interstitial hydrogen in amorphous indium gallium zinc oxide (In:Ga:Zn = 1:3:6), independent structural model 7 with 154 atoms by HSE06 (relaxed in HSE06) (remark: a learned potential made the glass; the activation energy is too high, to judge by measurements) => long-range migration barrier from the deepest site (charge +1) 1.20 eV
the reaction HCOO* → CO2* + H* on Rh(211) by harmonic transition-state theory on rev-vdW-DF2 (remark: this method missed its lab check on barriers) => log10 of the forward rate constant in s⁻¹ (200 °C) 2.5, log10 of the forward rate constant in s⁻¹ (300 °C) 4.3, log10 of the forward rate constant in s⁻¹ (400 °C) 5.6, log10 of the backward rate constant in s⁻¹ (300 °C, per site at unit coverages) 3.8
wurtzite AlN co-doped with 12.5% Mg and 12.5% Hf on the cation sublattice, with the dopants filling adjacent basal planes one after another, no external stress, supercell composition Al36Mg6Hf6N48 by r2SCAN+rVV10 => mean Born effective charge of N (perpendicular to c) -2.61 e, mean Born effective charge of N (along c) -2.72 e
gaseous Ru(C6H6)(chd), 10 Pa in 100 Pa of N2, chd: 1,3-cyclohexadiene by unimolecular rate theory on PBE0-D3(BJ) (remark: the same calculation in ωB97M-V missed its lab check on main-group rates; faster routes may be missing) => log10 of an upper bound on the total one-step unimolecular decomposition rate in s⁻¹ (100 °C) -22.9, log10 of an upper bound on the total one-step unimolecular decomposition rate in s⁻¹ (200 °C) -14.0, log10 of an upper bound on the total one-step unimolecular decomposition rate in s⁻¹ (300 °C) -8.3, log10 of an upper bound on the total one-step unimolecular decomposition rate in s⁻¹ (400 °C) -4.3, temperature at which an upper bound on the total one-step unimolecular decomposition rate reaches 0.01 s⁻¹ 475 °C
diamond cubic silicon, platinum–arsenic defect pair (Pt_Si–As_Si), charge -1, spin 1, about C3v symmetry, nucleus: Si with 4 Si at 2.35 to 2.36 Å, 5.99 Å from the atom with the most spin, mean of 3 alike by HSE (remark: the ground state is unsure; sensitive to the k-mesh; rough, as it's sensitive to the k-mesh; the isotropic part lacks core polarization) => principal ²⁹Si hyperfine value (smallest in size) -4.83 MHz, principal ²⁹Si hyperfine value (middle in size) -4.93 MHz, principal ²⁹Si hyperfine value (largest in size) -7.49 MHz
a free-standing (-111) film of 5 cation layers cut from monoclinic (P21/c) HfO2, 1×2 cell, bare by one-shot HSE06 on r2SCAN+rVV10 orbitals and geometries (remark: this method missed its lab check; the k-mesh can miss a band edge) => ionisation energy (from the bulk band edge, mean of both faces) 8.02 eV
single Sc atom on freestanding monolayer h-BN with a tetravacancy (one B and its three nearest neighbours missing) by r2SCAN+rVV10 (remark: this method missed its lab check) => binding energy (at its deepest site, against the free atom, positive if bound) 2.99 eV, energy relative to bulk Sc (at its deepest site) 1.20 eV, energy relative to an adatom on the pristine sheet (at its deepest site) -2.34 eV
non-crystalline InGaZnO4, Ga atom (bonded to 4 O; 3.85 Å from the defect) at an O vacancy holding one H (charge +1; as H on metal; the missing O was bonded to 3 In and 1 Zn; nearest metals In at 2.1 Å, In at 2.3 Å, In at 2.4 Å, Zn at 2.4 Å and Zn at 3.0 Å) by r²SCAN (remark: not checked against measurements; a learned potential made the glass; without the cell's charged background, about 0.2 eV higher per unit of positive charge; with the core hole its sign may differ) => initial-state Ga 1s binding-energy shift (relative to its element's mean in the defect-free film) 0.22 eV, initial-state Ga 1s binding-energy shift (relative to the same atom without the defect) 0.13 eV